Computed values

With HSE06, we obtain for Ag8Ge in I4/mmm, tetragonal a formation energy from the elements of 0.05 eV atom⁻¹. With HSE06, we obtain for Sc2MnAuC in P4/mmm, tetragonal (at 4 GPa) (remark: not the ground state) a mean density of states in a window of roughly ±0.2 eV centred on EF of 0.293 states/eV per atom, a spin polarization near EF of 23.06 % and a maximum atom-resolved spin moment of 3.597 μ_B. With r2SCAN+SOC, we obtain for MoWO5 in I4mm, tetragonal a mean density of states in a window of roughly ±0.2 eV centred on EF of 0.378 states/eV per atom. Calculations on ZrPdAg2 in I4/mmm with PBEsol yield a C13 of 121.7 GPa, a C33 of 189.3 GPa, a C44 of 75.22 GPa, a direction-averaged Drude plasma frequency of 3.884 eV, an ab-plane unscreened plasma frequency of 4.474 eV and a Drude plasma energy ħω_p along the c axis of 2.282 eV. Calculations on ordered InSe0.5S0.5 in R3m, rhombohedral with MACE-MPA-0 (machine-learned potential) yield a C44 of 12.57 GPa, a Poisson's ratio νH in the Hill approximation of 0.302, a longitudinal sound velocity vl (polycrystalline) of 2.883 km s⁻¹, a shear sound speed (polycrystalline) of 1.536 km s⁻¹ and a θD from elastic constants of 172.2 K. With PBEsol, we obtain for Nb4Rh4Bi3Sb in P-43m, cubic a mixing energy relative to NbRhSb and NbRhBi in the F-43m structure of -2.778 meV per atom, a Poisson's ratio νH in the Hill approximation of 0.389, a longitudinal sound velocity vl (polycrystalline) of 4.359 km s⁻¹, a shear sound speed (polycrystalline) of 1.857 km s⁻¹ and a θD from elastic constants of 229.4 K. Calculations on ZrZnCu4 in F-43m, cubic with PBEsol yield an atomic volume of 13.3 Å^3/atom. With vdW-DF-cx, we obtain for LiFe2SiP in I4mm, tetragonal a mean density of states in a window of roughly ±0.2 eV centred on EF of 0.550 states/eV per atom.